DFT results

r²SCAN gives Ti2Al3 [#43] a calculated band gap of 0.00 eV.